When ordered Cd0.5Hg0.5Se (P-4m2, no. 115) is calculated with Stillinger-Weber (force field), the bulk modulus K is 53 GPa.
When VW4Ge3Si7 (Cm) (-2.4% biaxial strain in the (100) plane) is calculated with DFT-PBEsol, the d_max from W to its first coordination shell is 2.799 Å and the perpendicular strain ε⊥ along the (100) normal is 0.921 %.
We ran SevenNet-0 (machine-learned potential) on Ca3Zr3Sn2C2 (calcium zirconium tin carbide) (P-4m2, no. 115) (+0.5% (100) biaxial strain) and found that its average volume per atom is 21 Å^3/atom.
We ran DFT (LDA) on TiReS3Te (P3m1) (remark: doubtful: it includes the strain energy of another functional's geometry) and found that its formation energy is -0.7 eV atom⁻¹.